Within MACE-MPA-0 (machine-learned potential), NbSi2C3 (P3m1) is found to have a lowest optical phonon frequency at Γ (imaginary shown as negative) of 120.8 1/cm.
Within PBEsol, the (110) LiPd₂Sn surface (No. 225) (8.9 Å film) is found to have a density of electronic states g(E) within roughly 0.2 eV on either side of the Fermi level of 0.397 states/eV per atom.
A substitutional antimony impurity at the selenium site (SbSe) (site 2 of 4) in WSSe (No. 156) (1 in 12) was studied in PBEsol (remark: doubtful: the moment doesn't fit the electron count, so bands are partly filled on this k-mesh), where its total magnetization of the cell equals 0.870 μ_B and its highest spin magnetic moment among all atomic sites equals 0.242 μ_B.
The (110) surface of NiCuAl2 (P4/mmm) (6.2 Å film) was studied in PBE, where its density of electronic states g(E) within roughly 0.2 eV on either side of the Fermi level equals 0.412 states/eV per atom.
A substitutional gallium impurity at the silicon site (GaSi) (site 3 of 3) in TaSiC₂ (No. 156) (1 in 9) was studied in optB86b-vdW (remark: doubtful: it includes the strain energy of another functional's geometry), where its substitutional energy equals 0.9 eV.
Within PBE, the (100) ZrGeSb surface (No. 129) (9.5 Å film) is found to have a work function Φ of 4.1 eV.
Within PBEsol, Mg₃Sn (No. 65) is found to have a heat of formation of -0.1 eV atom⁻¹.
An isolated sheet of As₂Se₃ was studied in LAK, where its ionization potential equals 5.4 eV.